Formula & System & Theory & Remark & Segregation energy ΔE_seg from a bulk Mo substitutional site (negative if bound) [eV] \\
\hline
Ti segregated at the Σ5 (210)[001] symmetric tilt grain boundary in bcc Mo & substituting on the most compressed Mo site, one solute atom per 0.89 nm² & r2SCAN meta-GGA & this method missed its lab check & 0.26 \\